[HSE06 hybrid DFT] orthorhombic CoIr3Ti2 (#31) (remark: doubtful: it relaxed to a cell whose proportions differ from the given one's by over 8%): calculated energy band gap = 0.00 eV